Crystal & Space group & Functional & Result \\
\hline
NH$_4$FeBr$_3$ & #1 & r2SCAN+U+rVV10 & C$_{24}$ 0.0 GPa; C$_{25}$ -0.5 GPa; C$_{26}$ 3.0 GPa; C$_{34}$ 0.7 GPa; C$_{35}$ 0.7 GPa; C$_{36}$ 0.1 GPa \\
La2Mg4NiAg & Amm2 & DFT-r2SCAN & C$_{44}$ 24.4 GPa; C$_{55}$ 28.5 GPa; C$_{66}$ 45.1 GPa \\
CaMn$_4$O$_6$ & #4 & r2SCAN+U & C$_{44}$ 64.7 GPa; C$_{55}$ 60.5 GPa; C$_{66}$ 52.8 GPa; C$_{15}$ -25.1 GPa; C$_{25}$ -15.6 GPa; C$_{35}$ -24.6 GPa \\
Tl$_2$ScSbTe$_4$ & #10 & r2SCAN+rVV10 & C$_{11}$ 72.5 GPa; C$_{12}$ 18.7 GPa; C$_{13}$ 28.0 GPa; C$_{22}$ 70.7 GPa; C$_{23}$ 26.9 GPa; C$_{33}$ 53.3 GPa \\